First-principles data

With HSE06 hybrid DFT, we obtain for a cadmium substitutional on indium (Cd(In)) in cubic InP (No. 216) (remark: shallow levels aren't counted) a q (only stable state) of -1 e. With r2SCAN with HSE06 band edges, we obtain for a sulfur self-interstitial (S(i)) in tetragonal ordered MgSe0.2S0.8 (No. 139) a ZPL (e⁻ capture at q = +1) of 2.71 eV, a reorganization energy for electron capture by the q = +1 defect of 0.33 eV, a luminescence band maximum for radiative capture of an electron by the defect with charge +1 of 2.38 eV and a free-to-bound emission linewidth at room temperature (electron capture in charge state +1) of 0.37 eV. With r2SCAN meta-GGA, we obtain for the (102) surface of ZnPt(CN)4 (P42/mcm) (ending in N (out of CN) over C (out of CN) and CN, from the bulk band edges) an EA of 3.11 eV. Calculations on the (100) facet of orthorhombic Al4Ba2CuIr (No. 38) (top layer Al, then BaCu) with r2SCAN meta-GGA yield a work function Φ of 3.42 eV. With r2SCAN meta-GGA, we obtain for the (0001) facet of hexagonal Cr2P (No. 189) (top layer Cr3P2, then Cr3P and, on the other side, top layer Cr3P, then Cr3P2) a surface energy averaged over both terminations of 1.63 J/m² and an average tensile surface stress (τ11 + τ22)/2 of -1.1 N/m. With r2SCAN with HSE06 band edges, we obtain for arsenic on the aluminum site (As(Al)) in B3 AlAs (at the defect's most favorable μ limit) a formation energy for EF in the middle of the band gap of 1.40 eV. With r2SCAN meta-GGA, we obtain for the (10-12) surface of Ca2PdAuAs2 (P-6m2) (ending in PdAs over Ca and, on the other side, ending in AuAs over Ca) a surface energy averaged over both terminations of 0.81 J/m² and an average tensile surface stress (τ11 + τ22)/2 of 0.5 N/m. With r2SCAN with HSE06 band edges, we obtain for a silicon vacancy (V(Si)) in C40 CrSi2 (at the defect's most favorable μ limit) (remark: further charges may be stable) a defect formation energy ΔHD,q (q = -4, EF = EV) of 2.92 eV. Calculations on the (102) facet of tetragonal ordered Mg0.5Cd0.5Te (No. 122) (top layer MgCdTe2, then MgCdTe2, from the bulk band edges) with HSE06 hybrid DFT yield an EA of 3.64 eV. Calculations on triclinic Li3VO4·8H2O (No. 1) with r2SCAN+rVV10 yield a volume per atom of 8.5 Å3/atom. Calculations on the (10-10) facet of hexagonal Al2Au2Sn (No. 194) (top layer a half-occupied layer of Sn, then AuAl) with r2SCAN meta-GGA yield a Δz of surface Sn (positive away from the slab center) of -0.13 Å. Calculations on a barium vacancy (V(Ba)) in monoclinic BaO8P2Si (No. 12) with r2SCAN with HSE06 band edges yield an unpaired-electron count n_unp at a net charge of -1 of 1 and an unpaired-electron count n_unp at a net charge of -2 of 0.00. Calculations on a chlorine substitutional on oxygen (Cl(O)) in triclinic Li2O7W2 (No. 2) (crystallographic site 2i, (x, y, z) = (0.08, 0.71, 0.87)) with r2SCAN with HSE06 band edges yield an unpaired-electron count n_unp at a net charge of +1 of 0.00 and an unpaired-electron count n_unp at a net charge of 0 of 1. Calculations on the (11-1) facet of triclinic C30H26Cu3N4O10 (No. 2) (top layer H (out of C2H2), then COH3 (out of C2O3H4), H, CO2H (out of C2O3H4), 2 C, O, CuH, H, C2H (out of C2H2) and C3NH, from the bulk band edges) with r2SCAN+rVV10 yield a VBM depth below vacuum of 4.75 eV. Calculations on the (110) surface of CuZn2AlS4 (I-42m) (ending in Zn2S2 over CuAlS2, from the bulk band edges) with HSE06 hybrid DFT yield a VBM depth below vacuum of 6.43 eV. Calculations on the (0001) facet of rhombohedral Al3Ba3P5 (No. 167) (top layer 3 Ba, then 3 P) with r2SCAN+rVV10 yield a Δz of surface Ba (positive away from the slab center) of -0.36 Å. Calculations on a self-trapped hole (STH) in tetragonal AcFS (No. 129) with r2SCAN meta-GGA yield a stabilisation energy of the self-trapped state of 0.34 eV, a level energy relative to the VBM (E − E_VBM) of 1.22 eV, a lattice distortion energy of 0.88 eV and an activation energy for hopping of 0.10 eV. Calculations on an oxygen self-interstitial (O(i)) in monoclinic La2O6PdZn (No. 14) with r2SCAN with HSE06 band edges (remark: further charges may be stable) yield a ZPL position for hole capture by a center of charge -2 of 2.66 eV, a relaxation energy E_rel (hole capture, initial charge -2) of 1.11 eV, a mean energy of the phonons coupled to hole capture by a centre of charge -2 of 45 meV, a Huang–Rhys factor (lower bound) for hole capture in the -2 charge state of 24.7, a classical energy barrier for hole capture by multiphonon emission at charge -2 of 0.54 eV and a vertical emission energy for radiative hole capture by the -2 state of 1.55 eV. Calculations on the (110) facet of monoclinic Ca2Ge3O8 (No. 12) (top layer O, then O and CaGe) with r2SCAN meta-GGA yield a Δz of surface O (positive away from the slab center) of 0.37 Å. With r2SCAN meta-GGA, we obtain for the (001) facet of tetragonal Ba2In5Mg3 (No. 115) (top layer a half-occupied layer of Ba, then In) a surface energy averaged over both terminations of 0.82 J/m² and an average tensile surface stress (τ11 + τ22)/2 of 0.1 N/m. Calculations on a tin substitutional on bismuth (Sn(Bi)) in monoclinic Bi2O5Sr2 (No. 11) (Wyckoff position 2e at (0.62, 0.25, 0.04)) with r2SCAN with HSE06 band edges yield a transition level ε(-/+) measured from the VBM of 1.93 eV and a transition level ε(-/+) measured down from the CBM of 1.28 eV. Calculations on the (102) facet of tetragonal NiPt3 (No. 123) (top layer Pt, then NiPt) with r2SCAN meta-GGA yield a magnetization integrated within the sphere around each topmost Pt atom of 0.23 μB and a magnetization integrated within the sphere around each topmost Ni atom of 1.16 μB. With HSE06 hybrid DFT, we obtain for La migration by the interstitial mechanism in GeO2 (P42/mnm) (rutile, charge +3) (remark: r2SCAN's barrier changed by -0.31 eV from the smaller supercell to the larger, so it may not be converged in the cell's size; In r2SCAN a form with the displaced host atom further from the guest, or the host further rearranged, lies up to 0.1 eV below the lowest compact form) a migration barrier for 3D diffusion of 2.27 eV. With r2SCAN with HSE06 band edges, we obtain for a gallium self-interstitial (Ga(i)) in perovskite GaO3Y (remark: further charges may be stable) a ZPL position for hole capture by a center of charge +2 of 3.89 eV, a relaxation energy E_rel (hole capture, initial charge +2) of 1.53 eV, a mean energy of the phonons coupled to hole capture by a centre of charge +2 of 55 meV, a classical energy barrier for hole capture by multiphonon emission at charge +2 of 0.90 eV, a vertical emission energy for radiative hole capture by the +2 state of 2.35 eV and a luminescence band width at room temperature for capture of a hole by the defect with charge +2 of 0.77 eV.